HSE06 + spin-orbit coupling gives the interface of Al$_{0.5}$Ga$_{0.5}$N with In$_{0.25}$Al$_{0.625}$Ga$_{0.125}$N on a (0001) GaN substrate a conduction band discontinuity ΔE$_{c}$ (positive if higher in the second layer) of -0.593 eV, a calculated E$_{g}$(first layer) of 4.12 eV and a calculated E$_{g}$(second layer) of 3.34 eV. HSE06 + spin-orbit coupling gives Zn0.6875Cd0.3125Se/Zn0.5625Mg0.4375S0.3125Se0.5Te0.1875 on Zn0.875Cd0.125Se(001) a conduction band discontinuity ΔE$_{c}$ (positive if higher in the second layer) of 0.528 eV, a valence band discontinuity ΔE$_{v}$ (positive if higher in the first layer) of 0.0944 eV, a calculated E$_{g}$(first layer) of 1.90 eV and a calculated E$_{g}$(second layer) of 2.52 eV. a dielectric-dependent hybrid + spin-orbit coupling gives Ba0.5Ca0.5Hf0.25Sn0.75O3/KNbO3 on KTa0.5Nb0.5O3(001) (remark: this method failed a lab check: barrier for electrons) a conduction band discontinuity ΔE$_{c}$ (positive if higher in the second layer) of -1.74 eV. HSE06 + spin-orbit coupling gives the interface of aluminum arsenide with AlAs$_{0.5}$P$_{0.5}$ on a (001) AlAs$_{0.5}$P$_{0.5}$ substrate a conduction band discontinuity ΔE$_{c}$ (positive if higher in the second layer) of -0.0805 eV, a valence band discontinuity ΔE$_{v}$ (positive if higher in the first layer) of 0.305 eV, a calculated E$_{g}$(first layer) of 1.84 eV and a calculated E$_{g}$(second layer) of 2.06 eV. HSE06 + spin-orbit coupling predicts that the interface of germanium with GaAs$_{0.375}$P$_{0.375}$Sb$_{0.25}$ on a (110) GaAs substrate (remark: this method failed a lab check: barrier for electrons) has a conduction band discontinuity ΔE$_{c}$ (positive if higher in the second layer) of 0.241 eV. HSE06 + spin-orbit coupling predicts that the interface of Al$_{0.125}$Ga$_{0.875}$As$_{0.6875}$P$_{0.3125}$ with GaAs$_{0.5}$P$_{0.5}$ on a (001) GaAs substrate has a conduction band discontinuity ΔE$_{c}$ (positive if higher in the second layer) of 0.0523 eV, a valence band discontinuity ΔE$_{v}$ (positive if higher in the first layer) of -0.0113 eV, a calculated E$_{g}$(first layer) of 1.69 eV and a calculated E$_{g}$(second layer) of 1.73 eV. HSE06 + spin-orbit coupling gives the interface of In$_{0.5}$Ga$_{0.5}$P with germanium on a (110) GaAs substrate (remark: this method failed a lab check: barrier for electrons) a conduction band discontinuity ΔE$_{c}$ (positive if higher in the second layer) of -0.235 eV. HSE06 + spin-orbit coupling gives the interface of indium arsenide with In$_{0.875}$Al$_{0.125}$As$_{0.5}$P$_{0.5}$ on a (001) In$_{0.81}$Al$_{0.19}$As substrate a conduction band discontinuity ΔE$_{c}$ (positive if higher in the second layer) of 0.396 eV, a valence band discontinuity ΔE$_{v}$ (positive if higher in the first layer) of 0.264 eV, a calculated E$_{g}$(first layer) of 0.313 eV and a calculated E$_{g}$(second layer) of 0.972 eV. a dielectric-dependent hybrid + spin-orbit coupling gives BaZr0.75Ti0.25O3/BaTiO3 on PbSnO3(001) (remark: this method failed a lab check: barrier for electrons) a conduction band discontinuity ΔE$_{c}$ (positive if higher in the second layer) of -0.683 eV. HSE06 + spin-orbit coupling predicts that Si0.59375Ge0.40625/Si0.78125Ge0.21875 on Si0.75Ge0.25(001) has a conduction band discontinuity ΔE$_{c}$ (positive if higher in the second layer) of -0.116 eV, a valence band discontinuity ΔE$_{v}$ (positive if higher in the first layer) of 0.187 eV, a calculated E$_{g}$(first layer) of 0.951 eV and a calculated E$_{g}$(second layer) of 1.02 eV. a dielectric-dependent hybrid + spin-orbit coupling predicts that BaHf0.25Ti0.75O3/Sr0.5Pb0.5HfO3 on KTa0.75Nb0.25O3(001) (remark: this method failed a lab check: barrier for electrons) has a conduction band discontinuity ΔE$_{c}$ (positive if higher in the second layer) of 1.07 eV. HSE06 + spin-orbit coupling gives the interface of germanium with Si$_{0.15625}$Ge$_{0.84375}$ on a (001) Si substrate a conduction band discontinuity ΔE$_{c}$ (positive if higher in the second layer) of -0.0787 eV, a valence band discontinuity ΔE$_{v}$ (positive if higher in the first layer) of 0.176 eV, a calculated E$_{g}$(first layer) of 0.455 eV and a calculated E$_{g}$(second layer) of 0.552 eV. HSE06 + spin-orbit coupling predicts that the interface of gallium arsenide with AlAs$_{0.125}$P$_{0.4375}$Sb$_{0.4375}$ on a (001) GaAs substrate has a conduction band discontinuity ΔE$_{c}$ (positive if higher in the second layer) of -0.0353 eV, a valence band discontinuity ΔE$_{v}$ (positive if higher in the first layer) of -0.0559 eV, a calculated E$_{g}$(first layer) of 1.30 eV and a calculated E$_{g}$(second layer) of 1.21 eV. HSE06 + spin-orbit coupling gives Ge/Si0.03125Ge0.96875 on Si(110) a conduction band discontinuity ΔE$_{c}$ (positive if higher in the second layer) of -0.00164 eV and a calculated E$_{g}$(first layer) of 0.173 eV. HSE06 + spin-orbit coupling predicts that the interface of Si$_{0.6875}$Ge$_{0.3125}$ with germanium on a (110) Si substrate has a conduction band discontinuity ΔE$_{c}$ (positive if higher in the second layer) of 0.0773 eV, a valence band discontinuity ΔE$_{v}$ (positive if higher in the first layer) of -0.752 eV, a calculated E$_{g}$(first layer) of 0.848 eV and a calculated E$_{g}$(second layer) of 0.173 eV. HSE06 + spin-orbit coupling predicts that the interface of In$_{0.4375}$Ga$_{0.5625}$Sb with In$_{0.5}$Al$_{0.5}$Sb on a (001) In$_{0.375}$Al$_{0.625}$Sb substrate has a conduction band discontinuity ΔE$_{c}$ (positive if higher in the second layer) of 0.590 eV, a valence band discontinuity ΔE$_{v}$ (positive if higher in the first layer) of 0.213 eV, a calculated E$_{g}$(first layer) of 0.227 eV and a calculated E$_{g}$(second layer) of 1.03 eV. HSE06 + spin-orbit coupling gives the interface of Zn$_{0.875}$Cd$_{0.125}$Se with Hg$_{0.125}$Zn$_{0.875}$Se on a (001) Zn$_{0.875}$Cd$_{0.125}$Se substrate a conduction band discontinuity ΔE$_{c}$ (positive if higher in the second layer) of -0.180 eV, a valence band discontinuity ΔE$_{v}$ (positive if higher in the first layer) of -0.108 eV, a calculated E$_{g}$(first layer) of 2.14 eV and a calculated E$_{g}$(second layer) of 1.85 eV. a dielectric-dependent hybrid + spin-orbit coupling predicts that KTaO3/AgTa0.5Nb0.5O3 on KTaO3(001) (remark: this method failed a lab check: barrier for electrons) has a conduction band discontinuity ΔE$_{c}$ (positive if higher in the second layer) of -0.341 eV. HSE06 + spin-orbit coupling gives GaN/In0.1875Al0.8125N on GaN(0001) a conduction band discontinuity ΔE$_{c}$ (positive if higher in the second layer) of 0.309 eV, a calculated E$_{g}$(first layer) of 3.22 eV and a calculated E$_{g}$(second layer) of 3.67 eV. a dielectric-dependent hybrid + spin-orbit coupling gives the interface of potassium tantalate with lead hafnate on a (001) NdScO$_{3}$ substrate (remark: this method failed a lab check: barrier for electrons) a conduction band discontinuity ΔE$_{c}$ (positive if higher in the second layer) of 0.213 eV. HSE06 + spin-orbit coupling gives the interface of Si$_{0.5625}$Ge$_{0.3125}$Sn$_{0.125}$ with Si$_{0.46875}$Ge$_{0.53125}$ on a (001) Si substrate a conduction band discontinuity ΔE$_{c}$ (positive if higher in the second layer) of 0.0990 eV, a valence band discontinuity ΔE$_{v}$ (positive if higher in the first layer) of 0.212 eV, a calculated E$_{g}$(first layer) of 0.448 eV and a calculated E$_{g}$(second layer) of 0.758 eV. HSE06 + spin-orbit coupling predicts that the interface of In$_{0.5}$Al$_{0.5}$As with In$_{0.5}$Al$_{0.5}$As$_{0.25}$P$_{0.75}$ on a (001) In$_{0.5}$Al$_{0.5}$As substrate has a conduction band discontinuity ΔE$_{c}$ (positive if higher in the second layer) of 0.199 eV, a valence band discontinuity ΔE$_{v}$ (positive if higher in the first layer) of 0.203 eV, a calculated E$_{g}$(first layer) of 1.44 eV and a calculated E$_{g}$(second layer) of 1.85 eV. HSE06 + spin-orbit coupling gives the interface of GaAs$_{0.75}$P$_{0.25}$ with Al$_{0.375}$Ga$_{0.625}$As$_{0.75}$P$_{0.25}$ on a (110) In$_{0.125}$Ga$_{0.875}$P substrate a conduction band discontinuity ΔE$_{c}$ (positive if higher in the second layer) of -0.191 eV, a valence band discontinuity ΔE$_{v}$ (positive if higher in the first layer) of 0.214 eV, a calculated E$_{g}$(first layer) of 1.62 eV and a calculated E$_{g}$(second layer) of 1.64 eV. HSE06 + spin-orbit coupling predicts that In0.25Ga0.75As/In0.125Al0.1875Ga0.6875As on GaAs(001) has a conduction band discontinuity ΔE$_{c}$ (positive if higher in the second layer) of 0.279 eV, a valence band discontinuity ΔE$_{v}$ (positive if higher in the first layer) of 0.155 eV, a calculated E$_{g}$(first layer) of 0.950 eV and a calculated E$_{g}$(second layer) of 1.38 eV.